First-principles data

1. V_O close to the interface of SiO$_{2}$ with unstrained Si$_{0.5}$Ge$_{0.5}$(001), a-SiO$_{2}$ side, 3.1 Å from interface 1, site with 2 Si nearest neighbors: hybrid DFT (HSE06) (remark: one site in one model; one charge is only metastable; not converged with the cell's size; this method missed its lab check) transition level above valence band of Si0.5Ge0.5 (+2/+1) -0.62 eV, transition level below conduction band of Si0.5Ge0.5 (+2/+1) 1.55 eV, transition level above valence band of amorphous SiO2 (+2/+1) 3.64 eV, transition level below conduction band of amorphous SiO2 (+2/+1) 3.83 eV, transition level above valence band of Si0.5Ge0.5 (+2/0) -1.62 eV, transition level below conduction band of Si0.5Ge0.5 (+2/0) 2.54 eV